PBEsol on HSE06 geometries run on antiferrodistortive TiSrO3, Cu_Ti, charge -1, spin 1, about C1 symmetry, nucleus: Sr with 12 O at 2.67 to 2.87 Å, 3.34 Å from the atom with the most spin, mean of 6 alike (remark: some of the distortion may be the host's own; the isotropic part lacks core polarization) finished: a_iso(⁸⁷Sr) = 0.53 MHz, b(⁸⁷Sr) (hyperfine convention A∥ = a + 2b) = -0.04 MHz